First-principles data

formula, symmetry, system, expt., theory, remark, result
Mg3Co2Ga, P4/mmm, -, -, GGA-PBEsol, -, compression modulus 73 GPa
Al5Zn, P-6m2, -, -, optB86b-vdW, -, volume 16.3 A^3/atom
Cu2CdGeSTe3, Cm, -, -, r2SCAN meta-GGA, doubtful: the gap is so narrow that the bands may be inverted, hole effective mass (harmonic mean over directions) 0.155 m_e
CsNa2BN2, I4/mmm, -, -, PBEsol+D3(BJ), -, volume 15.7 A^3/atom
Au2AgIn2Sn, P-4m2, -, -, r2SCAN meta-GGA, without LO-TO splitting, maximum zone-center phonon frequency (no LO-TO splitting) 148 1/cm
VSi, P213, on the lattice of WSi, -, r2SCAN meta-GGA, -, ⟨dNN⟩ 2.441 Å; mean distance d_avg of the 13 nearest atoms from the V site 2.781 Å
TiWSSe3, P3m1, -, -, r2SCAN+D3(BJ), without LO-TO splitting, maximum zone-center phonon frequency (no LO-TO splitting) 393 1/cm
Hf2VSSe5, P3m1, -, -, rVV10, -, net spin moment 0.12 μB/atom
HfNbV4, F-43m, -, -, r2SCAN meta-GGA, without LO-TO splitting, maximum zone-center phonon frequency (no LO-TO splitting) 295 1/cm
LaZrBi, P4/nmm, -, -, HSEsol, -, theoretical band gap 0.00 eV
Cd2BeS2Te, I-4m2, -, -, r2SCAN+rVV10, -, hole effective mass (harmonic mean over directions) 0.470 m_e
Ag4CuGaAs, P4/mmm, -, -, r2SCAN+SOC, -, formation energy from the elements 0.12 eV per atom
Mg3Zn2O5, C2/m, -1.5% biaxial strain in the (010) plane, -, MACE-MPA-0 (machine-learned potential), -, strain energy per atom 4.625 meV per atom; mean in-plane stress σ∥ (positive = tensile) -5.083 GPa
TiCoZn, Cmcm, -, -, GGA-PBEsol, -, average DOS within approximately ±0.2 eV of the Fermi level 0.587 states/eV per atom; arithmetic mean of the Voigt and Reuss shear moduli 73.22 GPa; aggregate Young's modulus Y (VRH) 191.7 GPa; Poisson's ratio from the Hill-averaged bulk and shear moduli 0.309; aggregate compressional wave velocity VP 6.022 km s⁻¹; aggregate shear-wave velocity VS 3.164 km s⁻¹
ordered Sc0.5Ga0.5N, Cm, -, -, HSE06 hybrid DFT, -, minimum distance from Sc to its nearest neighbors 2.046 Å; distance from Sc to its farthest first-shell neighbor 2.187 Å
NbIr3, Pm-3m, +1.5% biaxial strain in the (001) plane, -, SCAN, -, theoretical band gap 0.00 eV
tetragonal SiS2, I-42d, "(001) biaxial strain, ε = -0.8%", -, G0W0+BSE, -, index of refraction n at a wavelength of 589 nm accounting for electron-hole attraction 2.405
SrPdH6, R-3m, -, -, r2SCAN meta-GGA, -, formation energy from the elements -0.31 eV per atom
K2RbErI6, R3, -, -, r2SCAN meta-GGA, -, net spin moment 0.30 μB/atom
Y3ScC2Te2, P3m1, keeping the Y3ScC2Se2 lattice, -, DFT-LDA, -, average DOS within approximately ±0.2 eV of the Fermi level 0.161 states/eV per atom
In2Ga2N3As, Pmm2, "(010) biaxial strain, ε = +1.2%", -, HSE03, -, volume 16.1 A^3/atom
Ti2VAlN2, Imm2, -, -, r2SCAN meta-GGA, -, formation energy from the elements -1.03 eV per atom
BaZnIn2Ge, Imm2, -, -, GGA-PBEsol, -, formation energy from the elements -0.34 eV per atom
CuZn2Al, Pmm2, -, -, DFT-LDA, -, average DOS within approximately ±0.2 eV of the Fermi level 0.227 states/eV per atom; mean Fermi velocity ⟨vF⟩ 8.793 10⁵ m/s
Co4N, Pm-3m, -, -, r2SCAN+SOC, -, net spin moment 1.35 μB/atom
Lu2CN2O2, P6_3/mmc, -, -, r2SCAN meta-GGA, -, volume 13.2 A^3/atom
K2NaSb, F-43m, -, -, PBE0-1/3, -, theoretical band gap 2.41 eV
ordered Hf0.5Zr0.5Al2, F-43m, -, -, MS-B86bl, -, volume 17.5 A^3/atom
In3Al2P2Sb3, R3m, -, -, GGA-PBEsol, -, min. optical phonon freq. at Γ (imag. as negative) 28.64 1/cm
Ba2Zn2SiAl, P-6m2, -, -, GGA-PBEsol, -, elastic tensor component C33 67.83 GPa; elastic tensor component C44 22.05 GPa; ħω_p (directional average) 3.381 eV; free-carrier plasma energy in the ab plane 4.109 eV; intraband plasma energy for polarisation parallel to the c axis 0.720 eV; direction-averaged ρλ 24.27 10⁻¹⁶ Ω m²
zinc-blende InSb, F-43m, -, "band gap 0.18 eV (sphalerite, at Γ)", HSE06 hybrid DFT, doubtful: the gap is so narrow that the bands may be crossed or inverted, theoretical band gap 0.11 eV
Li2InCl3, Immm, -, -, optB86b-vdW, -, formation energy from the elements -1.64 eV per atom